tetragonal lithium yttrium selenide LiYSe2 in I41/amd
functional: HSEsol+SOC
V/N: 22.5 A^3/atom

Be2SnSiP4 in I-4
functional: vdW-DF3-opt1
V/N: 18.1 A^3/atom

monoclinic magnesium carbide Mg2C3 in C2/m, under biaxial strain of +1.5% in the (100) plane
functional: DFT (r2SCAN)
V/N: 11.0 A^3/atom

rhombohedral Ca4As2BrI in R-3m
functional: DFT (PBEsol)
V/N: 28.6 A^3/atom

monoclinic lutetium titanium oxide Lu2Ti2O7 in C2/m, under uniaxial strain of -1.5% in the [001] direction
functional: DFT (r2SCAN)
V/N: 14.1 A^3/atom

trigonal hafnium molybdenum oxide HfMo2O8 in P-3m1, under biaxial strain of -3.6% in the (0001) plane
functional: vdW-DF2
V/N: 17.1 A^3/atom

orthorhombic Pb3SnS2Se2 in Cmmm, under an applied pressure of 2 GPa
functional: DFT (r2SCAN)
V/N: 26.6 A^3/atom

Sn2GeSTe2 in P3m1, at 4 GPa
functional: PET-MAD-S 1.6 (machine-learned potential)
V/N: 26.1 A^3/atom